Calculated properties

Task: estimate the GGA-PBEsol result for AlB2-type tantalum diboride (#191).
Answer: N(E) within ~0.2 eV of E_F 0.335 states/eV per atom and Fermi velocity averaged over the Fermi surface 8.654 10⁵ m/s

Q: What does GGA-PBEsol give for AgNiAsCl (#160) (+1.6% (0001) biaxial strain, out-of-plane dimension fixed)?
A: The N(E) within ~0.2 eV of E_F is 0.597 states/eV per atom, the Fermi velocity averaged over the Fermi surface is 3.355 10⁵ m/s, the energy difference ΔE with respect to the unstrained lattice is 4.074 meV per atom and the mean in-plane stress σ_∥ (positive = tensile) is 2.042 GPa.

Q: What does optB88-vdW give for Li₂BiAsO₆ (#83) (under an applied pressure of 6 GPa) (remark: doubtful)?
A: The N(E) within ~0.2 eV of E_F is 0.309 states/eV per atom.

Q: What does LDA give for Ti₄CN₃ (#221) (under an applied pressure of 7.5 GPa)?
A: The N(E) within ~0.2 eV of E_F is 0.350 states/eV per atom.

Q: What does r²SCAN give for NiRh4Al5 (P4/m)?
A: The N(E) within ~0.2 eV of E_F is 0.376 states/eV per atom.

Task: estimate the GGA-PBE result for Sn₂Zn₃As₂O₂ (#139) (remark: doubtful).
Answer: N(E) within ~0.2 eV of E_F 0.055 states/eV per atom

Q: What does PW91 give for intermetallic Ni₂PdSn (#225) (constrained to the Ni₂CuSn lattice)?
A: The N(E) within ~0.2 eV of E_F is 0.533 states/eV per atom, the Fermi velocity averaged over the Fermi surface is 6.209 10⁵ m/s and the largest atomic spin magnetic moment is 0.000 μ_B.

Task: estimate the GGA-PBEsol result for FeCo2Ni (P4/mmm).
Answer: N(E) within ~0.2 eV of E_F 0.923 states/eV per atom, Fermi velocity averaged over the Fermi surface 3.147 10⁵ m/s, spin polarization near E_F -66.21 % and largest atomic spin magnetic moment 2.693 μ_B

Q: What does GGA-PBEsol give for ZrWC2 (R-3m)?
A: The N(E) within ~0.2 eV of E_F is 0.293 states/eV per atom and the Fermi velocity averaged over the Fermi surface is 5.847 10⁵ m/s.

Q: What does GGA-PBE give for PtSi (P63mc)?
A: The N(E) within ~0.2 eV of E_F is 0.310 states/eV per atom, the Fermi velocity averaged over the Fermi surface is 9.595 10⁵ m/s and the ΔE relative to Pnma is 271.1 meV per atom.

Task: estimate the GGA-PBEsol result for NiAs-type CrSb (P63/mmc) (spins alternating (0001) planes) (remark: doubtful).
Answer: N(E) within ~0.2 eV of E_F 0.315 states/eV per atom and Fermi velocity averaged over the Fermi surface 2.973 10⁵ m/s

Q: What does GGA-PBEsol give for HfZr₃CN₃ (#38) (uniaxially strained by -3.6% along [001], zero transverse strain)?
A: The N(E) within ~0.2 eV of E_F is 0.254 states/eV per atom, the energy difference ΔE with respect to the unstrained lattice is 32.71 meV per atom and the applied uniaxial stress (σ > 0 for tension) is -26.06 GPa.

Q: What does revPBE give for BaNi2P2 (I4/mmm)?
A: The N(E) within ~0.2 eV of E_F is 0.753 states/eV per atom.

Q: What does PBE+D3(BJ) give for P₂CO₅ (#44)?
A: The N(E) within ~0.2 eV of E_F is 0.184 states/eV per atom.

Q: What does GGA-PBEsol give for the copper tin fluoride CuSnF₆ (#148) (+2% uniaxial deformation along [0001])?
A: The N(E) within ~0.2 eV of E_F is 0.515 states/eV per atom, the spin polarization near E_F is -100 %, the largest atomic spin magnetic moment is 0.768 μ_B, the energy difference ΔE with respect to the unstrained lattice is 1.065 meV per atom and the applied uniaxial stress (σ > 0 for tension) is 1.038 GPa.

Q: What does MS2 give for intermetallic Ca₃Pb (#221) ((110)-plane biaxial strain: -1%) (remark: doubtful: the average over energy may be far from the value at the Fermi level itself, and can even change the other way)?
A: The N(E) within ~0.2 eV of E_F is 0.300 states/eV per atom and the Fermi velocity averaged over the Fermi surface is 1.610 10⁵ m/s.

Q: What does r²SCAN give for C54 titanium digermanide (#70) ((001)-plane biaxial strain: -2.25%)?
A: The N(E) within ~0.2 eV of E_F is 0.348 states/eV per atom, the energy difference ΔE with respect to the unstrained lattice is 12.89 meV per atom and the mean in-plane stress σ_∥ (positive = tensile) is -5.811 GPa.

Task: estimate the revPBE result for zirconium cobalt hydride (ZrCoH₃) (#63).
Answer: N(E) within ~0.2 eV of E_F 0.363 states/eV per atom, spin polarization near E_F 3.54 % and largest atomic spin magnetic moment 0.656 μ_B

Q: What does GGA-PBE give for TaNbC (P3m1) (+2% uniaxial strain along [1-100])?
A: The N(E) within ~0.2 eV of E_F is 0.308 states/eV per atom and the Fermi velocity averaged over the Fermi surface is 3.229 10⁵ m/s.

Q: What does GGA-PBEsol give for ilmenite TiFeO3 (R-3) (+1% uniaxial strain along [0001])?
A: The N(E) within ~0.2 eV of E_F is 0.396 states/eV per atom, the spin polarization near E_F is -100 %, the largest atomic spin magnetic moment is 3.353 μ_B, the energy difference ΔE with respect to the unstrained lattice is 0.649 meV per atom and the applied uniaxial stress (σ > 0 for tension) is 2.009 GPa.
In the lab, unstrained TiFeO3 (ilmenite, R-3) shows an ordered moment of 4 μB (for Fe).

Task: estimate the PW91 result for intermetallic Fe₄Co₃Ni (#123).
Answer: N(E) within ~0.2 eV of E_F 1.045 states/eV per atom, spin polarization near E_F -71.76 % and largest atomic spin magnetic moment 2.760 μ_B

Q: What does GGA-PBE give for the silver dysprosium sulfide AgDyS₂ (#166)?
A: The N(E) within ~0.2 eV of E_F is 1.202 states/eV per atom, the Fermi velocity averaged over the Fermi surface is 0.675 10⁵ m/s, the spin polarization near E_F is -96.02 % and the largest atomic spin magnetic moment is 4.691 μ_B.

Task: estimate the GGA-PBE result for PbVO2Se (P4/mmm).
Answer: N(E) within ~0.2 eV of E_F 0.373 states/eV per atom, spin polarization near E_F 89.17 % and largest atomic spin magnetic moment 1.143 μ_B

Task: estimate the PW91 result for the hafnium tungsten nitride HfWN₂ (#187) ((0001)-plane biaxial strain: +1.2%).
Answer: N(E) within ~0.2 eV of E_F 0.352 states/eV per atom and Fermi velocity averaged over the Fermi surface 2.729 10⁵ m/s